Simulation summary

formula  space group  method  remark  BaYAgSSe₂–BaInAgSSe₂ mixing energy (Cmcm endmembers as reference) [meV per atom]
Ag₂InYBa₂S₂Se₄  C2/m, monoclinic  HSE  doubtful: the cell and its end members may not have kept one structure  1.520